First-principles data

Formula  Space group  System  Functional  Remark  Result
CaPdAuGa₂  #129  -  PET-OMat-S (machine-learned potential)  -  formation energy -0.66 eV per atom
HgZnS₂  #6  neutral interstitial sulfur (Sᵢ), supercell size: 24 atoms, reference: pure elements  SCAN  doubtful: it includes the strain energy of another functional's geometry  formation energy 1.66 eV
HfAs  Cmcm  -  BEEF-vdW  -  density of states within about 0.4 eV of the Fermi level 0.453 states/eV per atom
Ta₅As₂P₃  #187  neutral phosphorus-on-arsenic antisite (P_As), simulation box of 30 atoms  PBEsol  -  density of states within about 0.4 eV of the Fermi level 0.184 states/eV per atom
TiMnO4  I-4m2  (100) surface, 3.7 Å film  HSE06  -  calculated band gap 2.52 eV
(111) Cs₂CeI₆ surface  #225  t_film = 13.6 Å  HSE06  -  ionization potential 6.39 eV
(100) SrCu₄Ga₄ surface  #87  t_film = 8.3 Å  BLYP  -  work function 3.60 eV
In₃Al₂As₅  #12  -  r²SCAN  -  lattice constant a 13.01 Å; lattice constant b 3.880 Å; lattice constant c 9.650 Å